First-principles data

At the HISS level, the point defect La_Zr in baddeleyite (ZrO2) (total magnetic moment 3 μB for q = +2 and 2 μB for q = +1) (remark: the same atoms are lower as another defect; from an extrapolated curve; such values missed their lab check) shows an E_rel (q = +2, from the q = +1 geometry) of 1.37 eV and a Huang–Rhys factor in charge state +2, starting from the geometry of charge state +1 of 36.

According to rev-vdW-DF2, an ordered monolayer of the sulfonic acid C10H5F17O3S (R-SO3H → RSO3* + ½ H2, R = 1H,1H,2H,2H-perfluorodecyl) on bare Cu(100) (2.63 molecules per nm², 1 per cell) has a count of tail torsion angles in the gauche state of 0 per cell, an average number of bonds to the surface of 4 per molecule and an average O(molecule)–Cu(surface) bond distance of 2.22 Å.

According to r2SCAN, ZrN (Fm-3m) ((111) biaxial tension, equal in-plane strains, zero out-of-plane normal stress) (remark: past the first instability in r2SCAN) has a strain along the plane normal under 12% biaxial strain of -8.1 %, a strain along the plane normal under 14% biaxial strain of -9.5 %, a strain along the plane normal under 16% biaxial strain of -11.4 %, a strain along the plane normal under 17.2% biaxial strain of -13.0 %, a strain along the plane normal under 18% biaxial strain of -14.0 % and a strain along the plane normal under 19% biaxial strain of -16.4 %.

At the HSE06 level, adsorbed Si atom (Si_ad) on free-standing monolayer 1T-PtSe2 (remark: the same atoms are lower as another defect; such sites, shapes and spins missed their lab check) shows a total spin magnetization for charge state +2 of 0.0 μ_B, a d_NN(Si–Se), q = +2 of 2.52 Å, a Δz of Si above the outermost atomic plane (q = +2) of 1.34 Å, a Bader charge on Si (q = +2) of 1.01 e, a total spin magnetization for charge state +1 of 1 μ_B and a d_NN(Si–Se), q = +1 of 2.18 Å.

At the r2SCAN+rVV10 level, one Ar atom in Ga2O3 (amorphous) (closest guest–host pair Ar···Ga at 2.48 Å, in one cell's bottleneck centred 2.05 Å from the nearest atom of the glass without the guest) (remark: not checked against measurements; a learned potential made the glass; bonds of the glass change; one of the path's saddles is unconfirmed, so the barrier may be too low; a lower path may be missing) shows a permeation activation energy E_P (maximum along the most favorable pathway through the glass, measured from the free gas) of 3.99 eV, an E_a for diffusion (highest transition state on the easiest route through the glass vs. the most stable site) of 3.27 eV and a zero-point energy correction to the permeation barrier of 0.03 eV.

According to r2SCAN, the Mg_B–Mg_B pair in BN (F-43m) (lowest formation energy configuration for each q) (remark: the pair may not be bound; not checked against measurements) has a P_min (q = -2, E_F at VBM), lowest principal value of the elastic dipole tensor P_ij (P > 0 for expansion) of 44.0 eV, a middle eigenvalue of the elastic dipole tensor, charge state -2, E_F at the valence band maximum (positive for lattice expansion) of 54.2 eV and a highest elastic dipole principal value for the defect with charge -2, Fermi level at the top of the valence band (expansion positive) of 55.9 eV.

At the HSE06-D3(BJ)//r2SCAN+rVV10 with a ωB97M-V cluster correction level, the etch step (*N)2(*NH)Si(CH3) + HF(g) + H2O(g) → (*N)2(*NH)SiF + CH4(g) + H2O(g) (HF replacing CH3, with H2O as the proton's relay) on β-Si3N4(0001) with NH2 and NH coverages of 6.0 and 6.0 nm⁻² (1.50 nm² surface cell) (remark: not checked against measurements; a proton is already shared or passed in the adsorbed state) shows a coadsorption energy E_coads of both reactant molecules (negative = bound) of -1.20 eV.

At the r2SCAN level, Mn on Si's site at the perfect 60° dislocation in Si (Fd-3m) (Burgers vector 1/2⟨110⟩, line along ⟨110⟩, glide plane (111), core structure: glide set, with a 5/7 ring and its core atoms paired along the line, one defect per 15.4 Å of line) (remark: this method missed its lab check) shows a dislocation binding energy of the defect with charge +1, positive if attractive of 1.42 eV and a dislocation binding energy of the defect with charge -1, positive if attractive of 1.22 eV.

At the HSE06 on r2SCAN geometries level, an O atom (bonded to 3 In and 1 Zn at 2.05 to 2.26 Å) in In-Ga-Zn oxide (amorphous, 10:1:1 metal atomic ratio) (pristine, quenched model 7) (remark: such values missed their lab check; a learned potential made the glass) shows a nuclear quadrupole coupling constant C_Q of ¹⁷O of -1.52 MHz.

According to HSE06 on r2SCAN geometries, a Zn atom (bonded to 4 O at 1.87 to 2.10 Å) in amorphous indium-zinc oxide (1:3 In:Zn) (pristine, quenched model 6) (remark: such values missed their lab check; a learned potential made the glass) has a nuclear quadrupole coupling constant C_Q of ⁶⁷Zn of 30.9 MHz.

At the optB88-vdW//rev-vdW-DF2 level, the dissociation of adsorbed HCHO to adsorbed HCO and H on Ir(111) with 3.1 preadsorbed acetylacetonate ligands per nm² (1.61 nm² cell, acac: acetylacetonate) (remark: the same calculation in rev-vdW-DF2 missed its lab check on clean surfaces' barriers; the layer has a lower arrangement that the search missed; the layer rearranges into a higher form than its reference, and a lower one may exist; the search may have missed a lower arrangement of the layer; any barrier to entering the layer is left out; the saddle is mainly another motion than the bond's breaking) shows a transition-state level on the energy profile, with the gas-phase reactant as zero of -0.64 eV.

According to HSE06, Sr on Al's site in YAl3N4 (Cm) (an ordered alloy, on the 2a site with 4 N neighbours at a mean 1.96 Å) (remark: a lower state may be missing; a charge may not be stable; the host's gap may be too narrow; not checked against measurements) has a (+1/0) charge transition level above the VBM of 0.06 eV and a (+1/0) charge transition level below the CBM of 3.67 eV.

According to r2SCAN+rVV10, HfO2:(Sr,W) in the polar Pca2₁ phase, on 3.12% and 3.12% of cation sites respectively (zero stress, single Hf30SrWO64 SQS, homogeneous polarization switching via Pbcm, O ions crossing the cation planes) (remark: this method missed its lab check; real films switch at far lower fields) has an intrinsic coercive field from max. dE/dP along the path, forward switching of 17.7 MV/cm and an intrinsic E_c from the steepest slope of the path (backward) of 19.5 MV/cm.

According to HSE06+rVV10 on r2SCAN+rVV10 geometries, isolated Pb atom on substrate-free 1H-MoS2 single layer with two side-by-side through-thickness S divacancies (remark: the same calculation in r2SCAN+rVV10 missed its lab check) has an E_b at the lowest-energy site, relative to the free atom (positive = bound) of 3.91 eV, a transition-state energy relative to the isolated atom, for passage through the sheet of -1.22 eV, an energy change from an adatom on the pristine sheet to the most stable site of -2.81 eV and an energy difference between the penetration transition state and an adatom on the pristine sheet, positive if the transition state is higher of -0.11 eV.

At the LAK on r2SCAN geometries level, a Zn atom (bonded to 4 O; 3.88 Å from the defect) (the higher in coupling of 2 such) at an O vacancy (charge 0; the missing O was bonded to 4 Zn; nearest metals Zn at 1.6 Å, Zn at 1.7 Å, Zn at 1.8 Å, Zn at 2.4 Å and Zn at 3.4 Å) in amorphous indium-zinc oxide (1:2 In:Zn) (remark: such values missed their lab check; a learned potential made the glass) shows a nuclear quadrupole coupling constant C_Q of ⁶⁷Zn of 18.2 MHz.

At the r2SCAN level, the Hf_In–O_i pair in InGaZnO4 (P2/m) (ordered cation arrangement, at the In site with 6 O nearest neighbours, mean distance 2.19 Å, net magnetization 1 μB in charge state 0 and 0 μB in charge state -1) (remark: one charge is never the lowest (negative U); such barriers missed their lab check, and real ones can be far lower) shows a classical electron-capture energy barrier from the crossing of the configuration-coordinate curves, initial charge 0 of 0.18 eV, an E_b (Marcus), electron capture, q = 0 of 0.15 eV and a Marcus activation energy for hole capture by the defect in charge state -1 of 0.01 eV.